Simulation summary

## Zr2ZnAl intermetallic (#139), (100) surface, 10.7 Å film
DFT (LDA) results
D(E) averaged from about 0.2 eV below to about 0.2 eV above EF: 0.996 states/eV per atom

## manganese nitride Mn3N2, (101) slab, about 11 Å thick, with Fe for the outermost Mn
DFT-PBEsol results
remark: doubtful
D(E) averaged from about 0.2 eV below to about 0.2 eV above EF: 0.787 states/eV per atom
near-EF spin polarization: 9.31 %
maximum local spin moment: 2.169 Bohr magnetons

## Pt4AgCu5 intermetallic (#123), (101) surface, 10.8 Å film
DFT-PBEsol results
D(E) averaged from about 0.2 eV below to about 0.2 eV above EF: 0.759 states/eV per atom

## BaSrF2 (R-3m), (11-20) surface, 11.0 Å film
HISS+SOC results
D(E) averaged from about 0.2 eV below to about 0.2 eV above EF: 0.221 states/eV per atom

## FeCo4Ni4 (I4/mmm), (001) surface, 3.5 Å film
DFT-HSE06 results
remark: doubtful
D(E) averaged from about 0.2 eV below to about 0.2 eV above EF: 0.219 states/eV per atom
near-EF spin polarization: -45.17 %

## (001) Pu surface (#70), 10.5 Å film
PBEsol+SOC results
D(E) averaged from about 0.2 eV below to about 0.2 eV above EF: 2.526 states/eV per atom

## Zr2AgAl2 intermetallic (#127), (100) surface, 13.2 Å film
HISS results
D(E) averaged from about 0.2 eV below to about 0.2 eV above EF: 0.364 states/eV per atom

## Y5CS5 (C2/m), (010) surface, 8.1 Å film
DFT-r2SCAN results
D(E) averaged from about 0.2 eV below to about 0.2 eV above EF: 0.325 states/eV per atom

## V4W3Cr intermetallic (#123), (110) surface, 4.3 Å film
HISS results
D(E) averaged from about 0.2 eV below to about 0.2 eV above EF: 1.056 states/eV per atom

## MgSc3Fe2 intermetallic (#123), (110) surface, 6.6 Å film
DFT-r2SCAN results
D(E) averaged from about 0.2 eV below to about 0.2 eV above EF: 0.934 states/eV per atom
near-EF spin polarization: -34.42 %
maximum local spin moment: 2.752 Bohr magnetons

## Hf2VS3Se3 (Cm), sheet, 2 layers
DFT (LDA) results
D(E) averaged from about 0.2 eV below to about 0.2 eV above EF: 0.534 states/eV per atom
near-EF spin polarization: 90.23 %
maximum local spin moment: 1.157 Bohr magnetons

## Zn2InAl2, (100) film, about 10 Å thick (on the ordered crystal's own axes), with Sn for the outermost In
DFT-HSE06 results
remark: doubtful
D(E) averaged from about 0.2 eV below to about 0.2 eV above EF: 0.374 states/eV per atom

## NbSn2 intermetallic (#140)
r2SCAN+rVV10 results
D(E) averaged from about 0.2 eV below to about 0.2 eV above EF: 0.577 states/eV per atom

## Sc3Ir2Cu intermetallic (#65), (100) surface, 9.1 Å film
r2SCAN+SOC results
D(E) averaged from about 0.2 eV below to about 0.2 eV above EF: 0.544 states/eV per atom

## iridium oxide IrO3 (#167), (11-20) surface, 12.0 Å film
DFT-PBEsol results
D(E) averaged from about 0.2 eV below to about 0.2 eV above EF: 0.516 states/eV per atom

## Mg3Pd4Al2 intermetallic (#164), (11-20) surface, 8.7 Å film
DFT-PBEsol results
remark: doubtful
D(E) averaged from about 0.2 eV below to about 0.2 eV above EF: 0.465 states/eV per atom

## Mg3Pd2Ag3 (P-62m), (10-10) surface, 18.8 Å film
mBEEF results
D(E) averaged from about 0.2 eV below to about 0.2 eV above EF: 0.318 states/eV per atom

## LaIr2Ga2 (P4/nmm)
r2SCAN+rVV10 results
D(E) averaged from about 0.2 eV below to about 0.2 eV above EF: 0.429 states/eV per atom

## NbNi3 (R-3m), (0001) surface, 12.8 Å film
DFT-PBEsol results
D(E) averaged from about 0.2 eV below to about 0.2 eV above EF: 0.503 states/eV per atom

## Ti3VC2Sb2 (P3m1), (11-20) surface, 8.0 Å film
DFT-PBEsol results
D(E) averaged from about 0.2 eV below to about 0.2 eV above EF: 0.567 states/eV per atom

## scandium bismuth oxide Sc4Bi2O (#139)
HISS results
D(E) averaged from about 0.2 eV below to about 0.2 eV above EF: 0.514 states/eV per atom

## Hf6Sb2As, (10-10) slab, about 13 Å thick (on the ordered crystal's own axes), with Nb for the outermost Hf
MGGAC results
D(E) averaged from about 0.2 eV below to about 0.2 eV above EF: 0.652 states/eV per atom

## scandium ruthenium silicide Sc4Ru3Si (#123), (110) surface, 9.1 Å film
optB88-vdW results
D(E) averaged from about 0.2 eV below to about 0.2 eV above EF: 0.815 states/eV per atom

## cobalt niobium germanide CoNbGe2 (#129)
vdW-DF3-opt2 results
D(E) averaged from about 0.2 eV below to about 0.2 eV above EF: 0.551 states/eV per atom

## TlSe-type InGaSe2 (I4/mcm)
v2-sregTM results
D(E) averaged from about 0.2 eV below to about 0.2 eV above EF: 0.093 states/eV per atom

## ScTiPd2 intermetallic (#123), (110) surface, 4.5 Å film
DFT-r2SCAN results
remark: doubtful
D(E) averaged from about 0.2 eV below to about 0.2 eV above EF: 1.070 states/eV per atom

## TaV2W3 (P4/mmm)
r2SCAN+SOC results
D(E) averaged from about 0.2 eV below to about 0.2 eV above EF: 0.801 states/eV per atom

## Sr2NiH5 (I4mm)
DFT-r2SCAN results
D(E) averaged from about 0.2 eV below to about 0.2 eV above EF: 0.246 states/eV per atom

## ZrTi2VN4 (R-3m), (11-20) surface, 6.0 Å film
DFT-HSE06 results
D(E) averaged from about 0.2 eV below to about 0.2 eV above EF: 0.374 states/eV per atom

## Sr3MgIn2 intermetallic, (110) slab, about 9 Å thick, with Cd for the outermost In
SOGGA results
remark: doubtful
D(E) averaged from about 0.2 eV below to about 0.2 eV above EF: 0.918 states/eV per atom

## V11Pt intermetallic (#71), (001) surface, 18.7 Å film
DFT-HSE06 results
D(E) averaged from about 0.2 eV below to about 0.2 eV above EF: 0.784 states/eV per atom

## MgMnAu2 intermetallic (#225), (110) surface, 4.5 Å film
PBEsol+SOC results
D(E) averaged from about 0.2 eV below to about 0.2 eV above EF: 0.593 states/eV per atom
maximum local spin moment: 4.007 Bohr magnetons
maximum absolute site-resolved orbital moment m_orb: 0.020 Bohr magnetons